First-principles data

## dried amorphous SiO2, with strained, exposed Si and 1.4 free OH per nm², C atom (in C5HF6O2; bonded to 3 F and C; C-F 1.33 to 1.35 Å, C-C 1.55 Å) of reacted hexafluoroacetylacetone (enol) (split into C5HF6O2 (on Si) and H (on O)), coverage 0.69 per nm²
r²SCAN ΔSCF on r²SCAN+rVV10 geometries results
remark: not checked against measurements; one small patch, and a learned potential made the glass; the surface is metastable, as it has a lower form; other products may be lower
C 1s BE shift relative to the C site in gaseous H(hfac) with bonds to 3 F and C and heavy-atom neighbors at 1.34, 1.34, 1.34 and 1.52 Å: -1.11 eV
initial-state part of the C 1s shift (relative to C bonded to 3 F and C in gaseous Hhfac, 1.34, 1.34, 1.34 and 1.52 Å from its heavy neighbours): -0.40 eV
final-state (screening) part of the C 1s shift (relative to C bonded to 3 F and C in gaseous Hhfac, 1.34, 1.34, 1.34 and 1.52 Å from its heavy neighbours): -0.71 eV

## initially bare amorphous HfO2, after adsorbing 15.1 HF per nm², 1.20 nm² cell
r²SCAN+rVV10 results
remark: a rebuilt layer, which a real surface needn't reach; one patch of a glass that a learned potential made
valence band maximum of the slab's upper half relative to vacuum: -7.50 eV
LUMO level of the upper half of the slab relative to vacuum: -3.02 eV

## Ru (P6₃/mmc, #194), Hf substituting for Ru at the (10-12) coherent twin boundary
r²SCAN results
q_Bader(Hf), tighter site in the fault plane: 1.53 e
first-neighbour distance of Hf at the tighter site in the fault plane: 2.587 Å
Bader charge on Hf in the bulk-like region far from the fault: 1.61 e
d_NN(Hf) far from the fault: 2.702 Å
relaxation volume far from the fault: 6.1 Å³

## amorphous InGaZnO4 of low density (4.75 g/cm³), Ga atom (bonded to 4 O; 3.10 Å from the defect) at interstitial H (charge +1; as a hydroxyl; nearest metals Ga at 2.3 Å, Ga at 2.6 Å, In at 2.7 Å, Ga at 2.9 Å and Ga at 3.1 Å)
LAK on r²SCAN geometries results
remark: such values missed their lab check; a learned potential made the glass; includes a lasting rearrangement of the glass
C_Q (e²qQ/h) of ⁷¹Ga: 19.7 MHz

## dissociation of H from adsorbed SiH₃OC(CH₃)(CHC(CH₃)(O)), leaving SiH₂OC(CH₃)(CHC(CH₃)(O))* with H* also adsorbed, at Mo(321)
harmonic transition-state theory on optB88-vdW//rev-vdW-DF2 results
remark: the same calculation in rev-vdW-DF2 missed its lab check on barriers; a lower, chelated state may have been missed; it probably has a faster way to split
decadic logarithm of the forward rate coefficient in s⁻¹ at 200 °C: 10.9
decadic logarithm of the forward rate coefficient in s⁻¹ at 300 °C: 11.3
decadic logarithm of the forward rate coefficient in s⁻¹ at 400 °C: 11.5

## Si(110) surface with each topmost Si atom bonded to one H atom, etch step (*Si)(*SiH)2SiH + HCl(g) → (*Si)(*SiH)2SiCl + H2(g) (HCl replacing H), 1.25 nm² surface cell
transition-state theory on RPBE//r²SCAN+rVV10 results
remark: r2SCAN+rVV10 missed its lab check on barriers
log10 of the reaction rate per free site in s⁻¹ from the gas phase at 1 Torr and 25 °C: -22.4
log10 of the reaction rate per free site in s⁻¹ from the gas phase at 1 Torr and 250 °C: -11.3
log10 of the reaction rate per free site in s⁻¹ from the gas phase at 1 Torr and 600 °C: -5.2